Calculated properties

According to LC-ωPBE-D3(BJ)/SMD//B3LYP-D4, the reaction of aqueous HF2⁻ with SiH2(NH2)-H (H-rich nitride or polysilazane cluster) that breaks the Si-H bond (3 further explicit waters, etchant at 1 mol/L, associative path) (remark: this method missed its lab check; the change with temperature is unreliable; probably overstates the barrier, as another protonated group would leave first) has a log10 of the pseudo-first-order Eyring rate constant per bond in s⁻¹ at 80 °C and 1 mol/L etchant of 1.8.

At the PBE0-D3(BJ)/SMD//B3LYP-D4 level, the aqueous oxidation of the Si-B bond of Si(OH)3-BH3⁻ (a cluster model of boron-doped silicon) by HO2⁻ (3 further explicit waters, etchant at 1 mol/L, one-step oxidation) (remark: this method missed its lab check; the change with temperature is unreliable; continuum solvation is poor at so high a charge) shows a log10 of the pseudo-first-order Eyring rate constant per bond in s⁻¹ at 80 °C and 1 mol/L etchant of 0.1.

According to ωB97M-V/C-PCM//B3LYP-D4, the aqueous cleavage of the Ge-Ge bond of GeH3-GeH3 (a cluster model of germanium) by water (helped by NH3) (3 further explicit waters, etchant at 1 mol/L, direct path with no adduct) (remark: this method missed its lab check; the change with temperature is unreliable; ωB97M-V's barriers for Ge and SiGe are far above those from measured etch rates) has a log10 of the pseudo-first-order Eyring rate constant per bond in s⁻¹ at 80 °C and 1 mol/L etchant of -9.2.

According to PBE0-D3(BJ)/SMD//B3LYP-D4, the breaking of the Si-O bond by H2O attack on Si(CH3)(OH)2-OH (a molecular model of low-k organosilicate) in aqueous media (3 further explicit waters, in pure water, associative path) (remark: this method missed its lab check; the change with temperature is unreliable) has a log₁₀(k_TST/s⁻¹) per bond (pure H₂O, 80 °C) of -5.0 and a log₁₀(k_TST/s⁻¹) per bond (pure H₂O, 160 °C) of -3.5.

At the r2SCAN-D4/SMD//B3LYP-D4 level, the aqueous cleavage of the Si-O bond of Si(OH)3-OAs(OH)2 (a cluster model of arsenic-doped oxide) by F⁻ with NH4⁺ (3 further explicit waters, etchant at 1 mol/L, its parts already together, associative path) (remark: this method missed its lab check; the change with temperature is unreliable) shows a log10 of the Eyring rate constant per bond (s⁻¹) at 80 °C and 1 M preassociated etchant of 5.7.

According to ωB97M-V/C-PCM//B3LYP-D4, the aqueous reaction of HF2⁻ and NH4⁺ with Si(NHSiH3)(OH)2-NHSiH3 (a model cluster for Si3N4) that breaks the Si–N bond (3 further explicit waters, etchant at 1 mol/L, its parts already together, associative path) (remark: this method missed its lab check; the change with temperature is unreliable; ωB97M-V's Si-N barriers are far below those from measured etch rates) has a log10 of the Eyring rate constant per bond (s⁻¹) at 80 °C and 1 M preassociated etchant of 2.6.

According to DLPNO-CCSD(T)/CBS//B3LYP-D4 plus ωB97M-V/SMD solvation, the aqueous cleavage of the Si-Si bond of Si(SiH3)2(OH)-SiH3 (a cluster model of silicon) by OH⁻ (2 further explicit waters, etchant at 1 mol/L, associative path) (remark: this method missed its lab check; the change with temperature is unreliable) has a log10 of the pseudo-first-order Eyring rate constant per bond in s⁻¹ at 80 °C and 1 mol/L etchant of 3.1.

At the DLPNO-CCSD(T)/CBS//B3LYP-D4 plus ωB97M-V/SMD solvation level, the aqueous cleavage of the Si-N bond of Si(NH2)(OH)2-NH2 (a cluster model of silicon nitride) by HF with HCl (3 further explicit waters, etchant at 1 mol/L, its parts already together, associative path) (remark: this method missed its lab check; the change with temperature is unreliable; ωB97M-V's Si-N barriers are far below those from measured etch rates) shows a log10 of the Eyring rate constant per bond (s⁻¹) at 80 °C and 1 M preassociated etchant of 6.7.

At the LC-ωPBE-D3(BJ)/SMD//B3LYP-D4 level, the aqueous cleavage of the Sn-N bond of SnF3-NHSn(OH)3 (a cluster model of the oxidised surface of a nitride of Sn) by HCl (3 further explicit waters, etchant at 1 mol/L, its parts already together, a path on which the metal first binds the new group) (remark: this method missed its lab check; the change with temperature is unreliable; rough, as its top isn't a saddle; the metal has fewer neighbors than in many solids, so may react far more easily than its film; the metal may hold too few waters; ωB97M-V's barriers on metals are below measured ones; forms with a further bridge, which can be much lower, were left out) shows a log10 of the Eyring rate constant per bond (s⁻¹) at 80 °C and 1 M preassociated etchant of -1.9.

According to PBE0-D3(BJ)/SMD//B3LYP-D4, the aqueous oxidation of the Si-H bond of Si(SiH3)3-H (a cluster model of silicon) by HO2⁻ (6 further explicit waters, etchant at 1 mol/L, one-step oxidation) (remark: this method missed its lab check; the change with temperature is unreliable) has a log10 of the pseudo-first-order Eyring rate constant per bond in s⁻¹ at 80 °C and 1 mol/L etchant of -1.7.

According to DLPNO-CCSD(T)/CBS//B3LYP-D4 plus ωB97M-V/SMD solvation, the SiH(SiH3)F-SiH3 silicon model cluster with its Si-Si bond oxidized by H2O2 + F⁻ in aqueous solution (3 further explicit waters, etchant at 1 mol/L, its parts already together, multistep oxidation) (remark: this method missed its lab check; the change with temperature is unreliable) has a log10 of the Eyring rate constant per bond (s⁻¹) at 80 °C and 1 M preassociated etchant of 5.1.

At the PBE0-D3(BJ)/SMD//B3LYP-D4 level, Zn-O bond cleavage of the Zn(OH)(H2O)2-OZn(OH)(H2O)2 cluster for an oxide of In, Ga, Zn or Sn such as IGZO or ITO, by oxalic acid in aqueous solution (3 further explicit waters, etchant at 1 mol/L, a path on which the metal first binds the new group) (remark: this method missed its lab check; the change with temperature is unreliable; the metal has fewer neighbors than in many solids, so may react far more easily than its film; the metal may hold too few waters; ωB97M-V's barriers on metals are below measured ones; forms with a further bridge, which can be much lower, were left out) shows a log10 of the pseudo-first-order Eyring rate constant per bond in s⁻¹ at 80 °C and 1 mol/L etchant of 9.1.

At the DLPNO-CCSD(T)/CBS//B3LYP-D4 plus ωB97M-V/SMD solvation level, H3O⁺-mediated Si–N hydrolysis in the SiN_x cluster model SiF3-NHSiH3 in aqueous acid (no further explicit waters, etchant at 1 mol/L, associative path) (remark: this method missed its lab check; the change with temperature is unreliable; with so few waters the barrier may be far off; ωB97M-V's Si-N barriers are far below those from measured etch rates) shows a log10 of the pseudo-first-order Eyring rate constant per bond in s⁻¹ at 80 °C and 1 mol/L etchant of -0.6 and a log10 of the pseudo-first-order Eyring rate constant per bond in s⁻¹ at 160 °C and 1 mol/L etchant of 1.4.

At the PBE0-D3(BJ)/SMD//B3LYP-D4 level, Si-O bond breaking in SiH(CH3)2-OSiH3 by water attack in aqueous solution, as a cluster model of a silylated oxide or low-k film (3 further explicit waters, in pure water, direct path with no adduct) (remark: this method missed its lab check; the change with temperature is unreliable) shows a log₁₀(k_TST/s⁻¹) per bond (pure H₂O, 80 °C) of -5.6 and a log₁₀(k_TST/s⁻¹) per bond (pure H₂O, 160 °C) of -3.9.

At the LC-ωPBE-D3(BJ)/SMD//B3LYP-D4 level, the aqueous cleavage of the Si-H bond of Si(OSiH3)(SiH3)2-H (a cluster model of silicon's native oxide) by NH2O⁻ (3 further explicit waters, etchant at 1 mol/L, associative path) (remark: this method missed its lab check; the change with temperature is unreliable) shows a log10 of the pseudo-first-order Eyring rate constant per bond in s⁻¹ at 80 °C and 1 mol/L etchant of 2.9.

At the DLPNO-CCSD(T)/CBS//B3LYP-D4 plus ωB97M-V/SMD solvation level, the aqueous oxidation of the Si-H bond of SiH3-H by peracetic acid with HF (3 further explicit waters, etchant at 1 mol/L, its parts already together, one-step oxidation) (remark: this method missed its lab check; the change with temperature is unreliable) shows a log10 of the Eyring rate constant per bond (s⁻¹) at 80 °C and 1 M preassociated etchant of -8.5.